Crystal, Symmetry, System, Functional, Remark, Result
Al5W, P6322, "interstitial C next to a vacancy of Al, vacancy on the 2d Al site", RPBE, not checked against measurements, "relative formation energy of C (most stable site = 0) under extreme Al-rich conditions, at which a native defect forms at no energy cost 1.40 eV; relative formation energy of C (most stable site = 0) under extreme W-rich conditions, at which a native defect forms at no energy cost 0.92 eV; defect formation energy relative to the lowest-energy C site, with chemical potentials halfway between their extremes 1.16 eV"
orthorhombic palladium monosilicide (PdSi), Pnma, rearranged defect that replaces one Pd with C, RPBE, not checked against measurements; a lower pair with a displaced host atom isn't counted, "relative formation energy of C (most stable site = 0) under extreme Pd-rich conditions, at which a native defect forms at no energy cost 0.00 eV; relative formation energy of C (most stable site = 0) under extreme Si-rich conditions, at which a native defect forms at no energy cost 0.00 eV; defect formation energy relative to the lowest-energy C site, with chemical potentials halfway between their extremes 0.00 eV"